Q: What does r²SCAN give for Ti5O2(331) (C2/c, #15) (top layer Ti5O2, then Ti5O2)?
A: The outward relaxation of surface O atoms relative to the slab center is 0.00 Å.